Compound & Case & Functional & Remark & Result \\
\hline
an O vacancy near the interface of amorphous Al2O3 on amorphous InGaZnO4 & 1.4 Å into the amorphous Al2O3 from interface 2, total charge 0, reaction: the O vacancy + H2 → 2 H on its cations & r2SCAN + transition-state theory with a kT/h prefactor & one path at one site in one model; not checked against measurements & log₁₀ of the forward reaction rate (s⁻¹) including zero-point energy at 125 °C -2.5; log₁₀ of the forward reaction rate (s⁻¹) including zero-point energy at 400 °C 4.0; log10 of the backward rate constant in s⁻¹, including ZPE correction, at 125 °C -11.1; log10 of the backward rate constant in s⁻¹, including ZPE correction, at 400 °C -1.1 \\
a regular C-C bond near the interface of SiO2 on the polar faces of 4H-SiC (model 4) & 1.1 Å into the 4H-SiC from interface 1, the Si face, (0001), of 4H-SiC against SiO2, total charge 0, reaction: C-C + H2 → C-H + H-C & r2SCAN + transition-state theory with a kT/h prefactor & one path at one site in one model; not checked against measurements & log₁₀ of the forward reaction rate (s⁻¹) including zero-point energy at 125 °C -32.1; log₁₀ of the forward reaction rate (s⁻¹) including zero-point energy at 400 °C -13.5; log10 of the backward rate constant in s⁻¹, including ZPE correction, at 125 °C -26.8; log10 of the backward rate constant in s⁻¹, including ZPE correction, at 400 °C -10.3 \\
dangling bond on a silicon atom with two nitrogen and one oxygen nearest neighbors, in the vicinity of the Si$_{2}$N$_{2}$O/Si(001) interface & 3.4 Å into the amorphous Si2N2O from interface 2, total charge 0, reaction: Si-H + NH3 → Si-NH2 + H2 & HISS + transition-state theory with a kT/h prefactor & one path at one site in one model; the bonds that change differ from those named; not checked against measurements & log₁₀ of the forward reaction rate (s⁻¹) including zero-point energy at 125 °C -18.4; log₁₀ of the forward reaction rate (s⁻¹) including zero-point energy at 400 °C -5.4; log10 of the backward rate constant in s⁻¹, including ZPE correction, at 125 °C -1.5; log10 of the backward rate constant in s⁻¹, including ZPE correction, at 400 °C 4.6 \\
a Si dangling bond (backed by two Si and one O) near the interface of HfO2/SiO2 on Si(001) & 0.6 Å into the Si from interface 1, the upper (001) face of Si against SiO2, total charge 0, reaction: Si-F + H2O → Si-OH + HF & HISS + transition-state theory with a kT/h prefactor & one path at one site in one model; not checked against measurements & log₁₀ of the forward reaction rate (s⁻¹) including zero-point energy at 125 °C -3.3; log₁₀ of the forward reaction rate (s⁻¹) including zero-point energy at 400 °C 3.5; log10 of the backward rate constant in s⁻¹, including ZPE correction, at 125 °C -24.7; log10 of the backward rate constant in s⁻¹, including ZPE correction, at 400 °C -9.1 \\
•N≡Ga3 center near the Si$_{3}$N$_{4}$ interface with polar GaN surfaces & 0.9 Å into the GaN from interface 2, the N face, (000-1), of GaN against Si3N4, total charge 0, reaction: N• + H2 → N-H + H & HISS + transition-state theory with a kT/h prefactor & one path at one site in one model; the released atom ends up bonded, not free; an end point may not be fully relaxed; more than one step, with one saddle converged; not checked against measurements & log₁₀ of the forward reaction rate (s⁻¹) including zero-point energy at 125 °C 9.3; log₁₀ of the forward reaction rate (s⁻¹) including zero-point energy at 400 °C 11.0 \\
an O vacancy near the interface of amorphous SiO2 on amorphous InGaZnO4 (model 2) & 3.2 Å into the amorphous InGaZnO4 from interface 1, total charge +2, reaction: H in the O vacancy + H on a nearby anion → the vacancy + H2 & HSE06 + transition-state theory with a kT/h prefactor & one path at one site in one model; may include a change elsewhere in the stack; not checked against measurements & log₁₀ of the forward reaction rate (s⁻¹) including zero-point energy at 125 °C -2.9; log₁₀ of the forward reaction rate (s⁻¹) including zero-point energy at 400 °C 3.8 \\
Si DB backed by three Si atoms near the Si(001)/Al$_{2}$O$_{3}$ interface & 0.9 Å into the Si from interface 1, the upper (001) face of Si against Al2O3, total charge 0, reaction: Si• + NH3 → Si-NH2 + H & RPBE + transition-state theory with a kT/h prefactor & one path at one site in one model; the bonds that change differ from those named; the released atom ends up bonded, not free; not checked against measurements & log₁₀ of the forward reaction rate (s⁻¹) including zero-point energy at 125 °C -5.8; log₁₀ of the forward reaction rate (s⁻¹) including zero-point energy at 400 °C 2.1 \\
Ge dangling bond back-bonded to two Ge and one O near the Al$_{2}$O$_{3}$/Ge(001) interface & 0.3 Å into the Ge from interface 2, the lower (001) face of Ge against Al2O3, total charge 0, reaction: Ge• + H2 → Ge-H + H & r2SCAN + transition-state theory with a kT/h prefactor & one path at one site in one model; the released atom ends up bonded, not free; an end point may not be fully relaxed; more than one step, with one saddle converged; the path dips below its start; not checked against measurements & log₁₀ of the forward reaction rate (s⁻¹) including zero-point energy at 125 °C 2.1; log₁₀ of the forward reaction rate (s⁻¹) including zero-point energy at 400 °C 6.7 \\
O vacancy near the interface of Al$_{2}$O$_{3}$ on cation-terminated In$_{0.5}$Ga$_{0.5}$As(001) & 1.0 Å into the amorphous Al2O3 from interface 1, the upper cation-terminated (001) face of In0.5Ga0.5As against Al2O3, total charge +1, reaction: H in the O vacancy → the vacancy + H on a nearby anion & r2SCAN + transition-state theory with a kT/h prefactor & one path at one site in one model; not checked against measurements & log₁₀ of the forward reaction rate (s⁻¹) including zero-point energy at 125 °C -17.5; log₁₀ of the forward reaction rate (s⁻¹) including zero-point energy at 400 °C -4.9; log10 of the backward rate constant in s⁻¹, including ZPE correction, at 125 °C 4.4; log10 of the backward rate constant in s⁻¹, including ZPE correction, at 400 °C 8.1 \\
normal Ga-O bond near the interface of a-HfO$_{2}$ on a-InGa$_{3}$Zn$_{2}$O$_{8}$ & 2.2 Å into the amorphous InGa3Zn2O8 from interface 1, total charge 0, reaction: Ga-O + H2O → Ga-OH + H-O & RPBE + transition-state theory with a kT/h prefactor & one path at one site in one model; may include a change elsewhere in the stack; not checked against measurements & log₁₀ of the forward reaction rate (s⁻¹) including zero-point energy at 125 °C 4.5; log₁₀ of the forward reaction rate (s⁻¹) including zero-point energy at 400 °C 8.2; log10 of the backward rate constant in s⁻¹, including ZPE correction, at 125 °C 5.6; log10 of the backward rate constant in s⁻¹, including ZPE correction, at 400 °C 8.8 \\
missing O atom near the interface of a Si$_{4}$O$_{5}$N$_{2}$ film on Si(001) & 4.7 Å into the amorphous Si4O5N2 from interface 1, total charge 0, reaction: among the atoms of Si-Si + H2, a step that breaks H-H and forms Si-H and Si-H & HSE06 + transition-state theory with a kT/h prefactor & one path at one site in one model; a more direct path may be much lower; may include a change elsewhere in the stack; not checked against measurements & log₁₀ of the forward reaction rate (s⁻¹) including zero-point energy at 125 °C -1.7; log₁₀ of the forward reaction rate (s⁻¹) including zero-point energy at 400 °C 4.5; log10 of the backward rate constant in s⁻¹, including ZPE correction, at 125 °C -34.9; log10 of the backward rate constant in s⁻¹, including ZPE correction, at 400 °C -15.1 \\
O vacancy near the amorphous HfO$_{2}$/amorphous InGaZn$_{4}$O$_{7}$ interface & 2.7 Å into the amorphous InGaZn4O7 from interface 1, total charge +2, reaction: H in the O vacancy + H on a nearby anion → the vacancy + H2 & HISS + transition-state theory with a kT/h prefactor & one path at one site in one model; not checked against measurements & log₁₀ of the forward reaction rate (s⁻¹) including zero-point energy at 125 °C 5.1; log₁₀ of the forward reaction rate (s⁻¹) including zero-point energy at 400 °C 8.5; log10 of the backward rate constant in s⁻¹, including ZPE correction, at 125 °C 10.4; log10 of the backward rate constant in s⁻¹, including ZPE correction, at 400 °C 11.7 \\
normal Zn-O bond near the interface of a-Al$_{2}$O$_{3}$ on a-InGa$_{3}$Zn$_{2}$O$_{8}$ & 0.5 Å into the amorphous InGa3Zn2O8 from interface 2, total charge 0, reaction: among the atoms of Zn-O + H2O, a step that breaks O-Al, Al-O and O-H and forms In-O, O-Al and O-H & r2SCAN + transition-state theory with a kT/h prefactor & one path at one site in one model; a more direct path may be much lower; not checked against measurements & log₁₀ of the forward reaction rate (s⁻¹) including zero-point energy at 125 °C 7.4; log₁₀ of the forward reaction rate (s⁻¹) including zero-point energy at 400 °C 9.9; log10 of the backward rate constant in s⁻¹, including ZPE correction, at 125 °C 10.3; log10 of the backward rate constant in s⁻¹, including ZPE correction, at 400 °C 11.6 \\
a Si dangling bond (backed by two O and one Si) near the interface of SiO2 on Si0.75Ge0.25(110) strained to Si & 1.4 Å into the amorphous SiO2 from interface 1, total charge -1, reaction: Si-H + H in a bond of the channel → bare Si + H2 & HSE06 + transition-state theory with a kT/h prefactor & one path at one site in one model; the bonds that change differ from those named; this method missed its lab check & log₁₀ of the forward reaction rate (s⁻¹) including zero-point energy at 125 °C -12.5; log₁₀ of the forward reaction rate (s⁻¹) including zero-point energy at 400 °C -1.9 \\
regular O atom near the a-Al$_{2}$O$_{3}$/a-In$_{3}$GaZn$_{2}$O$_{8}$ interface & 4.2 Å into the amorphous In3GaZn2O8 from interface 2, total charge +1, reaction: O-H → H on another O, sought towards the channel's middle & HISS + transition-state theory with a kT/h prefactor & one path at one site in one model; not checked against measurements & log₁₀ of the forward reaction rate (s⁻¹) including zero-point energy at 125 °C 10.7; log₁₀ of the forward reaction rate (s⁻¹) including zero-point energy at 400 °C 11.8 \\
SiO2 on Si0.5Ge0.5(001) strained to Si & Si dangling bond (backed by two Si and one Ge, a centre of the Pb family) near the interface, 0.9 Å into the Si0.5Ge0.5 from interface 1, total charge 0, reaction: Si• + H2 → Si-H + H & HISS + transition-state theory with a kT/h prefactor & one path at one site in one model; the released atom ends up bonded, not free; the reactants have a lower arrangement; the same calculation in HSE06 missed its lab check & log₁₀ of the forward reaction rate (s⁻¹) including zero-point energy at 125 °C 1.1; log₁₀ of the forward reaction rate (s⁻¹) including zero-point energy at 400 °C 6.1 \\